DFT results

α-gallium(III) nitride, interstitial fluorine complexed with a germanium-on-gallium substitution, charge +1, spin 1/2, about C1 symmetry, nucleus: Ga with 4 N at 1.94 to 1.96 Å, 1.95 Å from the atom with the most spin by r²SCAN on HSE06 geometries (remark: this charge is never the stable one) => nuclear quadrupole coupling constant (NQCC) of gallium-69 16.9 MHz, Voronoi spin population of the atom -0.008 electrons